{"formula": "InGaAu₂S₆", "sg": "P1", "xc": "DFT (PBE)", "remark": "doubtful: it includes the strain energy of another functional's geometry", "energy of mixing from InAuS3 and GaAuS3 in the Cc structure [meV/atom]": -1.213}